DFT results

Task: estimate the hybrid DFT (HSE06) result for the (001) surface of CaSiP2 (I-42d) (ending in half a plane of P over CaSi, from the bulk band edges).
Answer: electron affinity (EA) 3.0 eV

Q: What does DFT (r2SCAN) give for the (001) surface of Ag2Al2TeS3 (C2) (ending in S over Al, from the bulk band edges)?
A: The electron affinity (EA) is 4.2 eV.

Q: What does hybrid DFT (HSE06) give for α'-strontium orthosilicate (1 0 0) (terminated by Sr over O, 2 O, Si and Sr2O2, from the bulk band edges)?
A: The electron affinity (EA) is 0.1 eV.

Q: What does hybrid DFT (HSE06) give for the (0 0 1) surface plane of Na2Cr2O7 (sodium dichromate) (P-1) (terminated by Na over Na and 3 O, from the bulk band edges)?
A: The electron affinity (EA) is 3.8 eV.

Task: estimate the hybrid DFT (HSE06) result for the (1 0 0) surface plane of Ba3SiO5 (tribarium silicate) (I4/mcm) (terminated by Ba over 2 O, from the bulk band edges).
Answer: electron affinity (EA) -1.0 eV

Q: What does DFT (r2SCAN) give for Ba2CaSeO6 (1 0 0) (Fm-3m) (terminated by O over 2 Ba, from the bulk band edges)?
A: The electron affinity (EA) is 1.1 eV.

Q: What does DFT (r2SCAN) give for the (011) surface of Ca4FeN4 (Ibca) (ending in N over half a plane of N, Ca, Fe, Ca, Ca, 2 N, 2 Ca and N, from the bulk band edges)?
A: The electron affinity (EA) is 2.3 eV.

Q: What does DFT (r2SCAN) give for α-magnesium hydride (1 0 1) (terminated by H over Mg, from the bulk band edges)?
A: The electron affinity (EA) is 2.0 eV.

Task: estimate the hybrid DFT (HSE06) result for Ba2MgO3 (0 1 0) (C2/c) (terminated by 2 Ba over 2 O, from the bulk band edges).
Answer: electron affinity (EA) -1.3 eV

Q: What does DFT (r2SCAN) give for Ca3SiO (1 1 0) (Imma) (terminated by a half-occupied layer of CaSi over Ca, from the bulk band edges)?
A: The electron affinity (EA) is 2.1 eV.

Q: What does r²SCAN+rVV10 give for the (100) surface of ZnMnAl4Se8 (P-4) (ending in Se over Se (out of 3 Se) and ZnAl2, from the bulk band edges)?
A: The electron affinity (EA) is 4.3 eV.

Q: What does r²SCAN+rVV10 give for SrGeS3 (0 0 1) (C2/m) (terminated by SrS3 over 2 Ge, from the bulk band edges)?
A: The electron affinity (EA) is 3.0 eV.

Task: estimate the r²SCAN+rVV10 result for Zn4TeSe3 (1 1 0) (P-43m) (terminated by Zn2TeSe over Zn2Se2, from the bulk band edges).
Answer: electron affinity (EA) 4.2 eV

Q: What does DFT (r2SCAN) give for the (001) surface of CdBeS2 (I-42d) (ending in Be (out of CdBe) over 2 S, from the bulk band edges)?
A: The electron affinity (EA) is 3.3 eV.

Task: estimate the hybrid DFT (HSE06) result for the (100) surface of orthorhombic BaF2 (Pnma) (ending in F over F and 2 Ba, from the bulk band edges).
Answer: electron affinity (EA) -0.2 eV

Task: estimate the hybrid DFT (HSE06) result for C12H9I2N3Pb (2 0 -1) (Cc) (terminated by H over H and C2I, from the bulk band edges).
Answer: electron affinity (EA) 3.3 eV